Simulation summary

According to G0W0@ωB97X-D3(BJ)//ωB97X-D3(BJ), gaseous Si(OH)(OtBu)3 (name: tris(tert-butoxy)(hydroxy)silane) has a BE of occupied level 19 (levels counted from the highest, degeneracies grouped) of 18.7 eV and a BE of occupied level 20 (levels counted from the highest, degeneracies grouped) of 19.7 eV.

According to ωB97M-V/SMD//B3LYP-D4, the first TS in HF2⁻-mediated Si-Si bond cleavage of the silicon cluster SiH2(SiH3)-SiH3 in water (6 further explicit waters, etchant at 1 mol/L, associative path; at this point: Si-F forms) has a Si-Si WBO (bond to leaving group) of 0.98, a q_IAO(central Si) of 0.39 e, an IAO-derived partial atomic charge on the Si being displaced of 0.37 e and a Si-F WBO (bond being formed) of 0.17.

According to HSE06 on r²SCAN geometries, niobium replacing silicon at the Shockley partial of 90° character in Si in Fd-3m, No. 227 (Burgers vector 1/6⟨112⟩, line along ⟨110⟩, glide plane (111), core structure: glide set, with the double-period reconstruction, one defect per 15.4 Å of line) (remark: the same calculation in r2SCAN missed its lab check) has a defect–dislocation interaction energy, attraction counted as positive, Fermi energy 0.09 eV above the valence band edge of 1.31 eV and a defect–dislocation interaction energy, attraction counted as positive, Fermi energy 0.97 eV above the valence band edge of 1.33 eV.

At the ωB97X-D3(BJ) level, Al(CH3CH(CH3)O)(CH3)I(g) + HI(g) → Al(CH3CH(CH3)O)I2(g) + CH4(g) shows an entropy of the singlet transition state relative to the separated reactants at 298 K and 1 bar of -161.4 J/(mol K) and a zero-point energy of the singlet transition state relative to the separated reactants of 1.1 kJ/mol.

According to r²SCAN+rVV10, the band of the antisymmetric Mo-O stretch of O bonded to two Al and Mo (mixed with the skeletal bend at Al bonded to six O; 2 modes per cell) at the reacting site after the step O-H* + (O)2MoF4* → (O)3MoF3* + HF (earlier: MoF6 binds at O-H and loses F as HF, then the grafted group loses F as HF to another O-H) on hydroxylated α-Al2O3(0001), with 15.3 bridging OH per nm² (1.4 nm² cell) (remark: not checked against measurements; the product may have lower forms; less sure, as it couples to atoms that were held) has an out-of-plane IR intensity per cell of 6.9 km/mol.

According to r²SCAN+rVV10 on rescaled r²SCAN geometries, P trapped at a vacancy of Ta in TaN in P-6m2 (remark: not checked against measurements; the small cell strains the interstitial, raising its energy) has a log₁₀(N_vac/N_host) for a trapped P fraction of 0.5 at T = 100 °C of -80.1, a log₁₀(N_vac/N_host) for a trapped P fraction of 0.5 at T = 400 °C of -44.8 and a log₁₀(N_vac/N_host) for a trapped P fraction of 0.5 at T = 800 °C of -28.4.

According to RPBE on r²SCAN+rVV10 geometries, an orthorhombic (Pca2_1) ZrO2(001) ferroelectric capacitor with Ti-terminated TiC(111) electrodes at zero bias (t_FE = 8 cation layers, B1-TiC strained to the FE lattice, abrupt monodomain model, P vs. cubic fluorite) (remark: not checked against measurements; the film became distorted at an interface) has an electric field in the film perpendicular to the interfaces (positive in the polarisation direction) of -0.7 MV/cm.

At the DD-PBE0 on HSE06 geometries level, a Li_C center in cubic diamond (C) (charge 0, spin 3/2, about C3v symmetry, nucleus: C with 3 C at 1.48 Å and 1 Li at 1.74 Å, with the most spin) shows a carbon-13 contact hyperfine coupling of 26.3 MHz, an axial component b of the carbon-13 hyperfine tensor (A∥ = a + 2b) of 21.5 MHz and a spin density integrated over the atom's Voronoi cell of 0.510 electrons.

At the r²SCAN level, an In atom (with a share of the trapped electrons; neighbours O at 2.17, 2.31, 2.37 and 2.47 Å; nearest metal Zn at 3.21 Å; 1.79 Å from the defect) at an O vacancy with one H 2.6 Å away (charge -1; as H on metal; the missing O was bonded to 3 In and 1 Zn; the metals nearest to the vacant site are In at 1.8 Å, Zn at 2.3 Å, In at 2.3 Å, In at 2.6 Å and Zn at 2.8 Å) in amorphous phase of In-Ga-Zn-O with 2:1:3 cation stoichiometry (remark: not checked against measurements; a learned potential made the glass; it may ionize in a larger cell; metals trap two of the electrons, and in HSE06 such forms are almost never as stable as charge +1; without the cell's charged background, about 0.2 eV higher per unit of positive charge; with the core hole its sign may differ) shows an In 1s binding energy shift in the initial-state approximation, relative to the In mean in the pristine film of 0.21 eV and an initial-state chemical shift of the In 1s XPS binding energy from the same atom's defect-free value of -0.03 eV.

According to G0W0@ωB97X-D3(BJ)//ωB97X-D3(BJ), gaseous NbHEt4 (name: tetraethylhydridoniobium) (remark: not checked against measurements) has a BE of occupied level 1 (levels counted from the highest, degeneracies grouped) of 8.7 eV, a BE of occupied level 2 (levels counted from the highest, degeneracies grouped) of 9.2 eV, a BE of occupied level 3 (levels counted from the highest, degeneracies grouped) of 9.8 eV, a BE of occupied level 4 (levels counted from the highest, degeneracies grouped) of 11.8 eV, a BE of occupied level 5 (levels counted from the highest, degeneracies grouped) of 12.5 eV and a BE of occupied level 6 (levels counted from the highest, degeneracies grouped) of 12.7 eV.

According to optB88-vdW//rev-vdW-DF2, the reaction CH3CH* → CH2CH* + H* on Al-terminated NiAl(100) (remark: not checked against measurements) has a Δ_rE for separately adsorbed species of -0.14 eV.

According to rev-vdW-DF2, an ordered monolayer of the thiol C6H6S (R-SH → RS* + ½ H2, R = phenyl) on bare WC(0001), ending in W (molecular coverage 3.9 nm⁻², 2 per periodic cell) (remark: not checked against measurements) has a bare-surface work function Φ_0 of 5.12 eV.

At the r²SCAN on PBEsol geometries level, Rh randomly substituted for Ti in TiSi2 in Fddd, No. 70 (Ti-site fraction 36%, overall site fraction 11.9/100) shows a Fermi-level DOS per atom of 0.32 states/(eV atom).

According to binary-encounter-Bethe (BEB) theory on Hartree-Fock orbitals with an ωB97M-V threshold, gaseous Se(NH2)(NHtBu) (name: amido(tert-butylamido)selenium) (remark: not checked against measurements) has a Maxwell-averaged electron ionisation rate coefficient ⟨σv⟩ at T_e = 2 eV of 6.3e-16 m³/s, a Maxwell-averaged electron ionisation rate coefficient ⟨σv⟩ at T_e = 3 eV of 4.4e-15 m³/s, a Maxwell-averaged electron ionisation rate coefficient ⟨σv⟩ at T_e = 5 eV of 2.6e-14 m³/s and a Maxwell-averaged electron ionisation rate coefficient ⟨σv⟩ at T_e = 10 eV of 1.3e-13 m³/s.

At the HSE level, an O vacancy with added N near the interface of orthorhombic HfO2(100) on amorphous SiO2 (0.3 Å into the orthorhombic HfO2 from interface 1) (remark: one site in one model) shows a spin-only total magnetic moment of the supercell, charge state +1 of 0.00 μB, a minimum bond length at the N atom (N–O bond), charge state +1 of 1.417 Å and an intrinsic atomic orbital (IAO) partial charge of N in charge state +1 of -0.61 e.

According to DLPNO-CCSD(T)/CBS//B3LYP-D4 plus ωB97M-V/SMD solvation, the aqueous cleavage of the Si-N bond of SiF3-N(CH3)2 (a cluster model of SiCN) by acid hydrolysis with H3O⁺ (3 further explicit waters, etchant at 1 mol/L, associative path) (remark: this method missed its lab check; ωB97M-V's Si-N barriers are far below those from measured etch rates) has a maximum Gibbs energy rise from the reactants or any on- or off-path minimum to a later transition state at 25 °C of 58.8 kJ/mol and a log10 of the Eyring rate constant per bond (s⁻¹) at 25 °C and 1 M etchant of 2.5.

According to r²SCAN+rVV10, initially bare wurtzite ZnO(10-10), after adsorbing 11.9 H per nm² (1.34 nm² cell) (remark: a rebuilt layer, which a real surface needn't reach) has an E_HOMO of the slab's top half (vs. vacuum level) of -5.32 eV and a lowest unoccupied eigenvalue of the upper half of the slab, aligned to the vacuum level of -2.58 eV.

At the r²SCAN+rVV10 level, the etch step (*Ge)2(*GeH)Ge• + CH2F2(g) → (*Ge)2(*GeH)GeF + CH2F(g) (the dangling bond taking F from CH2F2) on H-terminated Ge(100)-(2×1) (one H per dimer atom) (in-plane cell area of 1.28 nm²) shows a dipole change Δμ per cell along the outward surface normal (TS minus starting surface) of 0.31 e Å, a TS Hirshfeld charge (reacting Ge atom) of 0.11 e, a TS Hirshfeld charge (reacting C atom) of 0.11 e, a TS Hirshfeld charge (reacting F atom) of -0.19 e and a change in supercell dipole along the outward surface normal, from the pre-reaction surface to the post-reaction surface free of gaseous products of -0.20 e Å.

At the transition-state theory on r²SCAN+rVV10 level, the etch step *SbH + HBr(g) → Br (on 1 Ga) + *SbH-H (HBr splitting its H-Br bond; once the site has reacted with 1 HBr) on pristine GaSb(110) (in-plane cell area of 1.58 nm²) (remark: not checked against measurements; a barrierless path may exist) shows a log10(r/s⁻¹) for barrier crossing per vacant site from the gas at 1 Torr and 250 °C of 3.9, a log10(r/s⁻¹) for barrier crossing per vacant site from the gas at 1 Torr and 600 °C of 3.6, a log10 of the rate constant in s⁻¹ for reaction from the adsorbed state at 25 °C of 2.2, a log10 of the rate constant in s⁻¹ for reaction from the adsorbed state at 250 °C of 6.9 and a log10 of the rate constant in s⁻¹ for reaction from the adsorbed state at 600 °C of 9.4.

At the r²SCAN level, a Ga atom (neighbours O at 1.83, 1.85 and 1.87 Å; H at 1.52 Å; nearest metal Ga at 2.83 Å; 1.52 Å from the defect) at an O vacancy holding two H (charge 0; as two H on metals; the missing O was bonded to 3 Ga; nearest metals Ga at 1.9 Å, Ga at 1.9 Å, Ga at 2.1 Å, Ga at 3.1 Å and Ga at 3.6 Å) in amorphous In-Ga oxide (In:Ga = 1:5) (remark: not checked against measurements; a learned potential made the glass; with the core hole its sign may differ) shows a Ga 1s binding energy shift in the initial-state approximation, relative to the Ga mean in the pristine film of -0.34 eV and an initial-state chemical shift of the Ga 1s XPS binding energy from the same atom's defect-free value of -0.38 eV.

According to r²SCAN ΔSCF on r²SCAN+rVV10 geometries, a surface Hf atom (bonded to 6 O, and to F of the adsorbate; 1.3 Å below the adsorbate-free surface's top heavy atom) beside reacted SiMe3F (split into C3H9Si (on O) and F (on Hf)) on bare (-111) surface of monoclinic HfO2 (adsorbate coverage of 0.76 per nm²) (remark: its lab check passed, but had no case like this; other products may be lower; less sure for a transition metal in a compound) has a ΔE_B(Hf 4f7/2) relative to the substrate line of 0.09 eV, an initial-state contribution to the substrate-referenced hafnium 4f7/2 binding-energy shift of -0.08 eV and a core-hole screening contribution to the Hf 4f7/2 BE shift relative to the substrate signal of 0.17 eV.

At the r²SCAN+rVV10 level, a shorted capacitor of polar (Pca21) Hf0.5Zr0.5O2 (001) between Si-ended CoSi2(001) electrodes (8 cation planes thick, ordered alloy, fluorite-type CoSi2 strained to fit the film, abrupt single-domain model, polarization counted from cubic fluorite, with 1/2 O removed and 1/2 N added for each outermost cation at its top interface, polarized away from the top interface, at the interface that the polarization points toward) (remark: not checked against measurements; the electrode is strained by up to 5.1%) shows a surface density of contacts between the film's O and the electrode's Si of 7.6 per nm², a shortest distance from a film oxygen atom to an electrode silicon atom of 1.73 Å, an interatomic distance averaged over O(film)···Si(electrode) contacts of 1.73 Å, a surface density of contacts between the film's Zr and the electrode's Si of 15.1 per nm², a shortest distance from a film zirconium atom to an electrode silicon atom of 2.82 Å and an interatomic distance averaged over Zr(film)···Si(electrode) contacts of 2.93 Å.

According to HSE, the Li_Al–Mg_Al complex in AlN (ground-state configuration in each charge state) (remark: not checked against measurements) has an algebraically smallest eigenvalue of P_ij, the elastic dipole tensor, in the -1 charge state with E_F at the valence-band edge (positive if the crystal expands) of 2.5 eV, a second-largest principal value of the elastic dipole tensor P_ij at q = -1 with the Fermi level at the valence band edge (positive sign for expansion) of 16.3 eV and a highest elastic dipole principal value for the defect with charge -1, Fermi level at the top of the valence band (expansion positive) of 19.6 eV.

According to harmonic transition-state theory on rev-vdW-DF2, the reaction Si2H6* + Br* → SiH3SiH2* + HBr* on Si-terminated NbSi2(10-12) precovered with 6.5 Br per nm² (1.53 nm² cell) (remark: this method missed its lab check on clean surfaces' barriers; the surface itself rearranges; an adsorbed state may be short-lived; the barrier may be too high, as the path starts above the reactants' lowest state; the layer rearranges into a higher form than its reference, and a lower one may exist) has a log10 of the forward rate constant in s⁻¹ at 200 °C, per site at unit coverages of -9.1, a log10 of the forward rate constant in s⁻¹ at 300 °C, per site at unit coverages of -5.5 and a log10 of the forward rate constant in s⁻¹ at 400 °C, per site at unit coverages of -3.0.

At the PBEsol on HSE06 geometries level, an O vacancy with added S (charge +6; 2.8 Å into the amorphous InGaZnO4 from the interface; nearest its centre are S at 0.0 Å, O at 1.5 Å and O at 1.5 Å) in a stack of bilayer of a-SiO2 on top of a-InGaZnO4 (remark: atoms' shifts narrowly missed their lab check; one small model of the interface; includes a wider rearrangement of the stack; an unsure alignment; atoms move off their sites; the passivant doesn't stay bonded at the defect) shows a defect-induced O 1s core-level binding-energy shift without final-state effects, for an individual atom 3.3 Å from the defect centre of 0.51 eV, a defect-induced In 3d core-level binding-energy shift without final-state effects, for an individual atom 3.4 Å from the defect centre of 0.92 eV, a defect-induced In 3d core-level binding-energy shift without final-state effects, for an individual atom 3.5 Å from the defect centre of 1.06 eV, a defect-induced Zn 2p core-level binding-energy shift without final-state effects, for an individual atom 3.5 Å from the defect centre of 0.98 eV, a defect-induced O 1s core-level binding-energy shift without final-state effects, for an individual atom 3.7 Å from the defect centre of 0.92 eV and a defect-induced O 1s core-level binding-energy shift without final-state effects, for an individual atom 3.8 Å from the defect centre of 1.67 eV.

According to PBE0-D3(BJ)//ωB97X-D3(BJ), the protolytic elimination of CH4 from Sn(CH3)2I2 + HI to form Sn(CH3)I3 in the gas phase has a reaction enthalpy ΔH_r (298 K) of -117.9 kJ/mol.

At the rev-vdW-DF2 level, the reaction Hf(HBr)N* → HfN* + HBr* on Hf/N-terminated HfN(100) (remark: freeing the products takes more than this barrier; a reactant or product has no intact minimum; further bonds break past the saddle) shows a Hf-Br separation at the saddle point for the dissociating bond of 3.34 Å, an imaginary frequency of the transition state (magnitude, rigid slab) of 27 cm^-1, a Bader charge on the adsorbate in the transition state (net) of -0.48 e and a zero-point vibrational energy correction to the forward reaction barrier of 0.04 eV.

At the rev-vdW-DF2 level, an ordered monolayer of the carboxylic acid C7HF5O2 (R-COOH → RCOO* + ½ H2, R = pentafluorophenyl) on pristine (0001) facet of Ru (molecular coverage 3.97 nm⁻², 2 per periodic cell) (remark: not checked against measurements) shows a ΔE_rxn per molecule (vs uncoated surface + gas, negative if favourable) of -1.87 eV, a SAM formation energy per area vs the unfunctionalized surface and gas-phase precursor (favorable when negative) of -7.4 eV/nm² and a bare-surface work function Φ_0 of 5.35 eV.

At the r²SCAN on r²SCAN+rVV10 geometries level, a Cl atom (bonded to Ta, and to Ga of the surface; one of 4 alike) of intact adsorbed TaCl5 on clean GaN(10-10) surface (adsorbate coverage of 1.01 per nm²) (remark: partly dissociated, with a bond stretched by over 18%) shows a Bader effective charge of chlorine in the ground state of -0.58 e, a Bader atomic charge q(Cl) in the core-hole final state, hole charge counted of 0.04 e, an increase in the adsorbate's Bader electron population with the core hole (an overestimate of the charge transfer) of 0.28 and a CLS_max − CLS_min for Cl 2p3/2 over like atoms (initial state) of 0.07 eV.

According to HSE, an Ir_Al center in AlSb has a zero-phonon line for hole capture in charge state -1 of 0.92 eV, a Franck-Condon shift d_FC for capture of a hole by a center of charge -1 of 0.15 eV, a mean energy of the phonons coupled to hole capture by a centre of charge -1 of 28 meV, a lower bound on the electron–phonon coupling strength (Huang–Rhys S) for hole capture at defect charge -1 of 5.5, a classical barrier for nonradiative hole capture in charge state -1 of 0.99 eV and an emission maximum assuming radiative hole capture by a center of charge -1 of 0.77 eV.

According to HSE06 on r²SCAN geometries, an extra Rh atom in amorphous Al3O3N (charge +1, mean over cells) (remark: not checked against measurements; a learned potential made the glass) has a migration barrier over 10 Å from the lowest-energy site of 2.63 eV.

At the RPBE//r²SCAN+rVV10 level, the reaction O-Sn(NMe2)3* + O → O-SnO(NMe2)2* + NMe2 (ligand's substitution by a radical; following O-H* + Sn(NMe2)4 → O-Sn(NMe2)3* + HNMe2; the grafted Sn is bonded to one O and one OH of the surface) on hydroxylated rutile SnO2(110), with 4.7 terminal OH and 4.7 bridging OH per nm² (1.29 nm² cell) (remark: not checked against measurements; sensitive to the slab's thickness; the starting surface has a lower form) shows a net reaction energy including product desorption, from separated reactants to separated products of -2.21 eV.